the aqueous cleavage of the Si-Ge bond of Si(OSiH3)2(GeH3)-GeH3 (a cluster model of SiGe under its native oxide) by OH⁻, 3 further explicit waters, etchant at 1 mol/L, associative path
functional: LC-ωPBE-D3(BJ)/SMD//B3LYP-D4
remark: this method missed its lab check; in ωB97M-V/SMD it lies below a neighboring minimum, so is no barrier from that side
Gibbs energy of the second transition state relative to the separated reactants (Si-Ge breaks, 25 °C): 13.5 kJ/mol